Computed values

Q: What does r2SCAN give for stannite Cu2HgSiTe4 ((110) biaxial strain, ε = +2%)?
A: The cell volume per atom is 28.7 Å³ per atom.